Calculated properties

Calculations on a Zn vacancy with added 2 H near the interface of amorphous Al2O3 on ZnO(11-20) (2.3 Å into the ZnO from interface 1) with r2SCAN meta-GGA (remark: one site in one model; a metastable level in HSE06; the same calculation in HSE06 missed its lab check) yield a defect transition level (+2/+1) above EV of ZnO of 0.08 eV.